Calculated properties

Within SCAN, a free-standing 2D crystal of AgGaP2Se6 (P-31c, trigonal) (number of layers: 1) is found to have an electron affinity of 4.33 eV.
Within SevenNet-0 (machine-learned potential), Sr4Zn4BiAs3F4 (I4mm, tetragonal) is found to have a transverse speed of sound in a polycrystal of 1.758 km/s and an elastic Debye temperature of 213.9 K.